Simulation summary

## Rb$_{2}$TlBi$_{2}$F$_{10}$ (Pmmm)
HSE results
calculated minimum direct band gap: 3.48 eV
calculated E$_{g}$ (with SOC): 3.12 eV

## Li2YbGeS4 (I-42m)
HSE results
calculated minimum direct band gap: 2.03 eV

## GeSe$_{3}$ (Pna2$_{1}$)
r²SCAN+rVV10 results
calculated minimum direct band gap: 1.75 eV

## FeF$_{3}$ (Pmmn)
r²SCAN+U results
calculated minimum direct band gap: 0.32 eV

## quartz-type AlAsO$_{4}$
HSE results
calculated minimum direct band gap: 6.34 eV

## BaYAuTe2Se (Cmcm)
HSE results
calculated minimum direct band gap: 1.67 eV
calculated E$_{g}$ (with SOC): 1.18 eV

## chalcopyrite CdSiAs$_{2}$
HSE results
calculated minimum direct band gap: 1.44 eV
calculated E$_{g}$ (with SOC): 1.39 eV
observed: band gap 1.52 eV, band gap 1.55 eV (chalcopyrite)

## Ti6VO12 (P1)
HSE results
calculated minimum direct band gap: 1.52 eV
volumetric mass density: 4.60 g cm⁻³
energy relative to the most stable decomposition products: 50 meV atom⁻¹

## YCr$_{2}$ZrO$_{6}$ (P2$_{1}$)
HSE results
calculated minimum direct band gap: 1.36 eV

## AgGeAsO$_{6}$ (P312)
HSE results
calculated minimum direct band gap: 1.71 eV

## Na$_{2}$AgCr$_{2}$O$_{8}$ (P-1)
HSE results
calculated minimum direct band gap: 1.90 eV
volumetric mass density: 3.19 g cm⁻³

## Zr$_{2}$TiO$_{6}$ (P-1)
r²SCAN results
calculated minimum direct band gap: 3.73 eV